Calculated properties

## Sc3Ti3In2 (Amm2)
PET-OMat-S (machine-learned potential) results
bulk modulus: 72 GPa